DFT results

Formula	System	Method	Remark	Shortest bond length Si-Si [Å]	Longest bond length Si-Si [Å]	Bond length Si-Ge [Å]	Bond length Si-F (to the adsorbate) [Å]
chlorine-passivated Si0.5Ge0.5(100)-2×1 surface (one Cl on each dimer atom)	surface Si atom (bonded to 2 Si and Ge, and to F of the adsorbate; 3.5 Å below the adsorbate-free surface's top heavy atom) beside reacted F2 (split into 2 × F (on Si)), adsorption density 0.82 nm⁻²	r2SCAN+rVV10	one random arrangement of the alloy; other products may be lower	2.34	2.35	2.39	1.63